According to r²SCAN+rVV10, Ca4PbTe5 (space group R-3m) has a net magnetization of 0.00 μB per atom.
At the r²SCAN level, A15 Nb₃Ga shows a net magnetization of 0.00 μB per atom.